VB3 (#166) was studied in PBEsol+DMFT, where its computed bandgap energy equals 0.0 eV.
LaPdIn2Si (#107) was studied in BLYP, where its computed bandgap energy equals 0.0 eV.
Within r2SCAN, ZrSnS2Se2 (#8) ((010)-plane biaxial strain: -3%) is found to have a computed bandgap energy of 0.2 eV.
Within HSE06, In2Ge2S7 (#227) (at 8 gigapascals) is found to have a computed bandgap energy of 0.0 eV.